Calculated properties

hybrid DFT (HSE06) run on cubic diamond (C), Mg–Al complex (Mg_{C}–Al_{C}), charge +1, spin 1, about C3v symmetry, nucleus: C with 3 C at 1.49 to 1.51 Å and 1 Mg at 1.99 Å, with the most spin, mean of 3 alike finished: principal ¹³C hyperfine value (smallest in size) = 27.9 MHz, principal ¹³C hyperfine value (middle in size) = 28.3 MHz, principal ¹³C hyperfine value (largest in size) = 105 MHz, core-polarization part of the isotropic ¹³C hyperfine coupling = -29.5 MHz
hybrid DFT (HSE06) run on 3C-SiC in F-43m, Ag on Si's site, 3C polytype, charge +1, spin 1, about C3v symmetry, nucleus: C with 4 Si at 1.89 Å, 2.92 Å from the atom with the most spin, mean of 3 alike finished: principal ¹³C hyperfine value (smallest in size) = 2.85 MHz, principal ¹³C hyperfine value (middle in size) = 2.90 MHz, principal ¹³C hyperfine value (largest in size) = 8.14 MHz, core-polarization part of the isotropic ¹³C hyperfine coupling = -1.76 MHz